First-principles data

## KCrMo2O8 [P-3m1]
DFT (r2SCAN) results
net spin moment: 0.0 μB per atom

## Sb2(SO4)3 [C2]
r2SCAN+rVV10 results
net spin moment: 0.0 μB per atom

## CaMnInO4 [C2]
DFT (r2SCAN) results
net spin moment: 0.0 μB per atom

## Pb2FeReO6 [P4/mmm]
r2SCAN+U results
net spin moment: 0.0 μB per atom

## La2Ce2Al3O10 [I4/mmm]
DFT (PBE) results
net spin moment: 0.1 μB per atom

## TlLuF6 [P-6]
DFT (r2SCAN) results
net spin moment: 0.0 μB per atom

## Li2AgAsSe4 [I-42m]
DFT (r2SCAN) results
net spin moment: 0.0 μB per atom

## orthorhombic copper germanium selenide
hybrid DFT (HSE06) results
net spin moment: 0.0 μB per atom

## Mn5RhPd2 [R-3m]
DFT (r2SCAN) results
net spin moment: 1.7 μB per atom

## TmOs3B2 [P6/mmm]
DFT (PBE) results
remark: 4f moments left out
net spin moment: 0.0 μB per atom

## RbSb2O5F [I41md]
r2SCAN+rVV10 results
net spin moment: 0.0 μB per atom

## K2MnPdCl6 [P21/c]
r2SCAN+U results
net spin moment: 0.7 μB per atom